compound	case	functional	remark	result
bare Ru(0001)	reaction APTES → C9H22NO3Si* + H* (by C-H scission; APTES = (3-aminopropyl)triethoxysilane), 1.01 nm² cell	r²SCAN+rVV10	not checked against measurements	reaction energy (from the separated reactants to the adsorbed products, with the surface annealed) -3.30 eV
OH-terminated amorphous Al$_{2}$O$_{3}$ (7.2 OH nm⁻²)	reaction [C2H5O]* + MoCl5 → Cl* + [C2H5O]MoCl4 at a full inhibitor layer of ethanol (bound by EtOH + OH* → C2H5O* + H2O; 5.4 per nm²), less one molecule per cell,, supercell area of 1.11 nm²	r²SCAN+rVV10	not checked against measurements; in the adsorbed product the ligand only bridges to the surface; one patch of a glass that a learned potential made; the slab has a lower form	reaction energy (from the separated reactants to the adsorbed products) -0.88 eV
hydrogen transfer from CH$_{2}$CCHC* to the Sc/Si-terminated ScSi(010) surface (c < a < b axis convention) to give CH$_{2}$CCC* and H*	-	RPBE//rev-vdW-DF2	not checked against measurements	reaction energy (each species adsorbed separately) 0.29 eV
amorphous Si3N4 with 4.3 NH2 and 4.3 NH per nm²	reaction [C2H2N3]* + HfCp(NMe2)3 → NMe2* + [C2H2N3]Hf(C5H5)(NMe2)2 (HfCp(NMe2)3 = (cyclopentadienyl)tris(dimethylamido)hafnium) at a full inhibitor layer of 1,2,4-triazole (bound by triazole + NH2* → C2H2N3* + NH3; 3.4 per nm²), 1.16 nm² cell	HSE06-D3(BJ)//r²SCAN+rVV10	not checked against measurements; its edge-sharing tetrahedra may be unusually reactive; one patch of a glass that a learned potential made; the slab has a lower form	reaction energy (from the separated reactants to the adsorbed products) -1.84 eV
formation of adsorbed 1,3-cyclohexadiene and H* from cyclo[CH$_{2}$CH$_{2}$CH$_{2}$CHCHCH]* on Ir(111)	chd: 1,3-cyclohexadiene	RPBE//rev-vdW-DF2	not checked against measurements	reaction energy (each species adsorbed separately) -0.10 eV
*CH$_{2}$CHN(CH$_{2}$)CH$_{2}$ → *CH$_{2}$CHNCH$_{2}$ + *CH$_{2}$ on the Si-terminated (111) facet of NiSi$_{2}$	-	optB88-vdW//rev-vdW-DF2	not checked against measurements	reaction energy (each species adsorbed separately) 0.54 eV
reaction cyclo[C(CH2CH3)CH2CHCHCHCH]* → PhEt* + H* on Mo(321)	PhEt: ethylbenzene	optB88-vdW//rev-vdW-DF2	not checked against measurements	reaction energy (each species adsorbed separately) -0.75 eV
*CH$_{2}$NH → *CH$_{2}$ + *NH on the Si-terminated (111) facet of C54-TiSi$_{2}$	-	RPBE//rev-vdW-DF2	not checked against measurements	reaction energy (each species adsorbed separately) -0.12 eV
bare W(110)	reaction Ru(tmm)(CO)3 → Ru(tmm)(CO)2* + CO* (Ru(tmm)(CO)3 = tricarbonyl(trimethylenemethane)ruthenium) at a full inhibitor layer of butanethiol (bound by BuSH → C4H9* + S* + ½ H2; 2.7 per nm²), less one molecule per cell,, 1.48 nm² cell	r²SCAN+rVV10	not checked against measurements; the inhibitors move aside, over an unknown barrier	reaction energy (from the separated reactants to the adsorbed products) -3.66 eV
reaction Rh(C2H4)(Cp)* → Rh(Cp)* + C2H4* on Si-terminated MnP-type RhSi(011) (axes b < a < c)	-	optB88-vdW//rev-vdW-DF2	this method puts whole depositions too far uphill	reaction energy (each species adsorbed separately) -0.72 eV
BPSG oxide with atomic ratios B/Si = 3/14 and P/Si = 2/14 (simulation cell Si$_{28}$B$_{6}$P$_{4}$O$_{75}$)	reaction B-O + H2 → B-H + H-O of one molecule with one B-O bond, one site chosen for a low-lying TS, bond length 1.35 Å, attacked B neighbors: 3 O, leaving O neighbors: 1 B + 1 Si, B–O–Si angle: 134°	PBE0-D3(BJ) on r²SCAN+rVV10 geometries	the same calculation in r2SCAN+rVV10 missed its lab check on reaction energies; the glass is a bond-switching model; the attacked bond doesn't fully break	reaction energy (from the free gas and the empty glass, negative if favourable) 0.48 eV
the reaction Si3H8* + F* → SiH3SiH2SiH2* + HF* on Si-terminated TaSi2(10-12)	-	rev-vdW-DF2	not checked against measurements	reaction energy (each species adsorbed separately) 0.34 eV
surface dissociation step COOH* + * → CO$_{2}$* + H* on Ni/Si-terminated NiSi(111)	-	rev-vdW-DF2	not checked against measurements	reaction energy (each species adsorbed separately) -0.55 eV
splitting of AlH(CH$_{2}$CHCH$_{2}$)* into AlH* + CH$_{2}$CHCH$_{2}$* on the mixed aluminum/rhodium-terminated RhAl(110) surface	-	r²SCAN+rVV10//rev-vdW-DF2	this method puts whole depositions too far uphill	reaction energy (each species adsorbed separately) -0.03 eV
dissociation of adsorbed CH$_{2}$CHCHCO into adsorbed CHCHCHCO and H on Rh(111)	-	optB88-vdW//rev-vdW-DF2	not checked against measurements	reaction energy (each species adsorbed separately) 0.18 eV
Ta(110) + 0.8 Cl nm⁻² (terrace)	etch step *TaCl3 + *Cl → TaCl4(g) (the Ta is an adatom, and takes Cl from the terrace), cell area 1.23 nm²	rev-vdW-DF2//r²SCAN+rVV10	not checked against measurements; its electronic state is in doubt	reaction energy (to the adsorbed products, before desorption) 0.71 eV